Calculated properties

GaAs (gallium(III) arsenide), cobalt on the gallium site (CoGa), charge -1, spin 3/2, about Td symmetry, nucleus: Co with 4 As at 2.42 Å, part of the defect and with the most spin | HSE06 (remark: transition-metal guests' couplings missed their lab check; the orbital term is left out, and may be large) | ⁵⁹Co principal A value of smallest magnitude -79.1 MHz | principal component of A(⁵⁹Co) with intermediate magnitude -79.1 MHz | principal value of A(⁵⁹Co) with the largest absolute value -79.1 MHz | ⁵⁹Co isotropic HFC constant (core-electron contribution) -207 MHz